First-principles data

* hexagonal Ga3Se7W2 (P-6, no. 174): HSE06+D3 net spin moment 0.0 μ_B/atom
* orthorhombic GdMoO6Ti (P2_12_12_1, no. 19): HSE06, on the structure from r2SCAN+U, of the electrons alone, at long wavelengths refractive index n 2.387, birefringence 0.017